DFT results

compound & functional & remark & Gibbs free energy change of the reaction at 700 K and 1 bar [kJ mol⁻¹] \\
\hline
gas-phase reaction Ru(C2H4)(CO)4 → Ru(CO)4 + C2H4 & ωB97M-V//PBE0-D3(BJ) & this method missed its lab check & 4 \\